Simulation summary

[AMSET (on r2SCAN's bands)] chalcopyrite AlCuSe2, light: 450, lifetime: 1, gap: HSE06, bands: semilocal: electron drift mobility in the PV cell = 850.7 cm² V⁻¹ s⁻¹, hole mobility (μh) of the cell's absorber = 65.8 cm² V⁻¹ s⁻¹